DFT results

MnNiO2 in Cmmm (at 4 GPa) was studied in r2SCAN meta-GGA, where its magnetic moment per atom equals 1.22 μ_B/atom.